First-principles data

At the EAM (force field) level, Pt10Mo5Ta in Immm, no. 71 shows a θD from the mean sound velocity of 181.4 K. According to DFT-r2SCAN, Cu_Au in BiAu2Sr2 in P4/mbm, no. 127 (1/12 substitution) has a DOS near EF (about ±0.4 eV) of 0.494 states/eV per atom.